| compound | symmetry | case | theory | remark | result |
|---|---|---|---|---|---|
| aqueous oxidation of the Si-Si bond of SiH2(OH)-SiH2CH3 (a cluster model of carbon-doped silicon) by H2O2 | - | 3 additional explicit water molecules, 1 M etchant, stepwise oxidation | LC-ωPBE-D3(BJ)/SMD//B3LYP-D4 | this method missed its lab check; the change with temperature is unreliable | common logarithm of the transition-state theory (TST) rate per bond per second in 1 molar etchant at 80 °C -8.5 |
| non-crystalline SiO₂ bearing 4.1 fluorine atoms per nm² | - | etch step (*O)2SiF2 + COF2(g) → (*O)SiF3 + *OCOF (COF2 breaking the Si-O back bond), 1.45 nm² slab cell, reaction at the Si with starting bonds of 1.56 and 1.58 Å to F and 1.60 and 1.61 Å to O, of which the 1.61 Å one is cleaved | HSE06-D3(BJ)//r2SCAN+rVV10 with a CCSD(T) cluster correction | not checked against measurements; one patch of a glass that a learned potential made; one site of one small amorphous model; the surface is metastable, as it has a lower form | ΔE_ads prior to reaction (< 0 when bound) -0.30 eV; energy of the product state with respect to the non-interacting reactants -0.15 eV |
| bulk LaF3 | P-3c1 | etch reaction LaF3(s) + 2 NMe3(g) → LaF3(NMe3)2(g) | r2SCAN+rVV10 | - | overall reaction energy, normalized per atom removed 2.49 eV |
| CO-for-S substitution in a suspended 2H-MoS₂ monolayer | - | - | HSE06 hybrid DFT | such values missed their lab check | charge-state transition level (0/+) referenced to the VBM -0.03 eV; charge-state transition level (0/+) under the CBM 2.25 eV; (+1/0) charge transition level relative to the vacuum level -6.40 eV; charge-state transition level (−/0) referenced to the VBM 1.43 eV; charge-state transition level (−/0) under the CBM 0.79 eV; (0/-1) charge transition level relative to the vacuum level -4.95 eV |
| C interstitial inside the layer of free-standing monolayer 2H-WSe₂ | - | - | r2SCAN+rVV10 + SOC | the same atoms are lower as another defect; such values missed their lab check | charge-state transition level (0/+) referenced to the VBM -0.40 eV; charge-state transition level (0/+) under the CBM 1.81 eV; (+1/0) charge transition level relative to the vacuum level -5.49 eV |
| m-HfO₂(-111) fluorinated to 18.3 F atoms/nm² | - | one impact of a neutral 5 eV F atom, incidence ⊥ surface, F 1.14 Å off the incident axis at height 1.0 Å, Hf 1.30 Å off it at depth 0.5 Å, slab T = 0 K, depth from the top host atom (+ below, − above) | r2SCAN molecular dynamics | the total energy wasn't well conserved; one trajectory, not a mean | potential energy gained by the system at time 1.3 fs -0.03 eV; potential energy gained by the system at time 10.1 fs -0.08 eV; potential energy gained by the system at time 18.9 fs 0.34 eV; potential energy gained by the system at time 25.9 fs 1.18 eV; potential energy gained by the system at time 29.1 fs 0.93 eV; potential energy gained by the system at time 40.8 fs 1.31 eV |
| Cu₂O(100) with 5.6 bridging OH per 100 Å² (model for the native oxide on copper) | - | reaction Ru(cymene)(chd) → C16H21Ru* + H* (by C-H scission; Ru(cymene)(chd) = (1,3-cyclohexadiene)(p-cymene)ruthenium), lateral cell area 1.43 nm², under 10 Pa of gas | transition-state theory on r2SCAN+rVV10 | this method missed its lab check on sticking probabilities; a lower path may exist; crowded by its periodic images; with estimated vibrations | log10 of the first-order pre-exponential factor for reaction of the adsorbed species in s⁻¹ at 250 °C 11.2; log10(k/s⁻¹) from the adsorbed state at 250 °C -3.1 |
| Cl substituting for Ti at the coincidence interface of C54 TiSi2(001) with Ti-terminated TiN(111) | - | one solute in every 1.38 nm², 7:19 surface cells coincident, 4.2° twist, TiN lattice strained by -3.1% and -3.6%, axes ordered from a (shortest) to c (longest) | RPBE | not checked against measurements; an idealized interface, with no sites tried inside the TiN; the host has moments that may be an artifact; the interface was relaxed in a higher electronic state; the solute relaxes over 1 Å off that site | segregation energy at the most stable site, relative to a substitutional site in bulk TiSi₂ (negative = favorable segregation) -3.63 eV |
| reduced-density amorphous InGaZnO₄ (ρ = 5.53 g cm⁻³) | - | Zn atom (bonded to 4 O at 1.91 to 1.97 Å), undefected host, quenched structure no. 1 | r2SCAN with semicore states | such values missed their lab check; a learned potential made the glass | C_Q(⁶⁷Zn) 45.1 MHz |
| gas-phase dissociation MoCl4(NEtMe)⁻ → MoCl3(NEtMe) + Cl⁻ | - | - | ωB97M-V//ωB97X-D3(BJ) | not checked against measurements | D(0 K) 2.31 eV |
| beta-silicon nitride | No. 176 | vacancy on the silicon sublattice complexed with an oxygen interstitial, charge -3, spin 1/2, about Cs symmetry, nucleus: O with 1 N at 1.33 Å, part of the defect and with the most spin | DD-PBE0 on HSE06 geometries | - | ¹⁷O Fermi contact term -53.9 MHz; anisotropic part b of the ¹⁷O hyperfine interaction (A∥ = a_iso + 2b) -104 MHz; nuclear quadrupole coupling constant of ¹⁷O 15.8 MHz; ∫(ρ↑ − ρ↓) dV over the atom's Voronoi cell 0.606 electrons |
| CH adsorbed on Al/Ni-terminated NiAl(110) | - | - | RPBE//rev-vdW-DF2 | the same calculation in rev-vdW-DF2 missed its lab check | formation energy referenced to gas-phase CH₄ and H₂ 1.81 eV |
| a-In-Ga-O (cation ratio In:Ga = 1:1) | - | Ga atom (bonded to 4 O; 3.48 Å from the defect) at an O vacancy holding one H (charge +1; as H on metal; the missing O was bonded to 2 In and 2 Ga; nearest metals In at 2.2 Å, Ga at 2.4 Å, Ga at 2.4 Å, In at 2.8 Å and Ga at 3.4 Å) | r2SCAN meta-GGA | such values missed their lab check; a learned potential made the glass | ⁷¹Ga quadrupolar coupling constant C_Q -14.5 MHz; electric-field-gradient (EFG) asymmetry η 0.70 |
| dimolybdenum nitride (Mo₂N) | No. 141 | ruthenium interstitial | PBEsol on r2SCAN geometries | not checked against measurements; the host's order may not be its lowest; the perfect host can distort, which makes this less sure; a lower, rearranged form of the interstitial may be missing; a lower, disordered structure isn't counted | E_sol(Ru) vs. bulk Ru 5.17 eV |
| amorphous InGaZnO_x (In/Ga/Zn molar ratio 5/1/3) | - | O atom (bonded to 3 In at 2.06 to 2.17 Å), undefected host, quenched structure no. 1 | LAK on r2SCAN geometries | such values missed their lab check; a learned potential made the glass; the sign means little, as η is near 1 | ¹⁷O NMR quadrupolar coupling parameter C_Q 3.13 MHz |
| unimolecular gas-phase decomposition of Ir(O₂CH)₂ to Ir(O₂CH) + O₂CH | - | - | PBE0-D3(BJ)//ωB97X-D3(BJ) | not checked against measurements; a ground state's spin is unsure | BDE(0 K) 4.93 eV |